First-principles data

[r2SCAN + harmonic transition-state theory] oxygen vacancy near the a-Al2O3/a-InGaZnO4 interface, 6.6 Å into the amorphous InGaZnO4 from interface 2, total charge +1, reaction: H in the O vacancy → the vacancy + H on a nearby anion (remark: one path at one site in one model; only H's modes are counted; no tunnelling; not checked against measurements): H/D KIE for the forward step at 125 °C = 2.0, H/D KIE for the forward step at 400 °C = 1.7, hydrogen/deuterium rate ratio of the back reaction at 125 °C = 5.7, hydrogen/deuterium rate ratio of the back reaction at 400 °C = 2.8
[HSE06 ΔSCF on r2SCAN+rVV10 geometries] fluorinated wurtzite ZnO(0001), with 5.6 bridging F per nm², surface O atom (bonded to 4 Zn; 1.7 Å below the surface's top heavy atom; one of 6 alike) (remark: its lab check passed, but had no case like this; the slab has an unscreened polarization field; the slab's own field lowers the top's lines by roughly 0.2 eV against the substrate's): O 1s binding energy shift relative to the substrate peak = 0.06 eV
[RPBE//rev-vdW-DF2] Langmuir–Hinshelwood reaction PtF6* + SiI3* → PtF5* + SiFI3* on the Si termination of PtSi(011) (axis convention b < a < c) (remark: this method puts whole depositions too far uphill; a pose with a barely broken bond is lower): Δ_rE for separately adsorbed species = -0.83 eV
[RPBE//rev-vdW-DF2] the reaction Ru(EtCp)(dmpd)* → Ru(EtCp)* + dmpd* on Ru(0001) precovered with 1.3 (EtCp) per nm², 1.59 nm² cell, dmpd: 2,4-dimethylpentadienyl (remark: only an estimate, as no saddle converged; the clean surface's value is doubtful; it binds differently on the clean surface): transition-state energy relative to that on the clean surface, both referenced to the gas phase = 2.00 eV
[RPBE//rev-vdW-DF2] reaction TaCp(CO)3* → Ta(CO)3* + (Cp)* on Si-terminated TaSi2(10-12) (remark: this method puts whole depositions too far uphill; the surface itself rearranges): Δ_rE for separately adsorbed species = 0.03 eV
[HISS + one-dimensional multiphonon theory with HSE06 coupling] sapphire (Al2O3), interstitial C, total magnetic moment 0 μB for q = +4 and 1 μB for q = +3, metastable configuration at q = +3 (remark: the same atoms are lower as another defect; an unsure charge correction; from an extrapolated curve; near or past the s-wave limit, so it only shows fast capture; such values missed their lab check badly, and real capture can be far faster): direct MPE electron capture cross section at 300 K (initial charge +4) = 9e-13 cm²
[RPBE//rev-vdW-DF2] the reaction Al(CH3CH(CH2)CH3)3I* + TaI4* → Al(CH3CH(CH2)CH3)2I* + Ta(CH3CH(CH2)CH3)I4* on Al-terminated Al3Ta(110) (remark: a lower path, on which other bonds change too, may exist; further bonds break past the saddle): E_a relative to separately adsorbed reactants = 2.91 eV
[r2SCAN meta-GGA] amorphous In-Ga-Zn oxide (In:Ga:Zn = 10:1:1), In atom (bonded to 6 O and 1 H; to 6 O without the defect; 2.05 Å from the defect) at an O vacancy holding one H (charge +1; as H on metal; the missing O was bonded to 4 In; nearest metals In at 2.1 Å, In at 2.2 Å, In at 2.3 Å, In at 2.6 Å and In at 3.5 Å) (remark: such values missed their lab check, which had only other elements; a learned potential made the glass): indium-115 quadrupolar coupling C_Q = -218 MHz, asymmetry parameter η of the electric field gradient tensor = 0.57